(1 1 0) Zn2CdS3 surface [Cmc21], 11.7 Å film by SevenNet-0 (machine-learned potential) -> surface energy σ 0.4 J/m²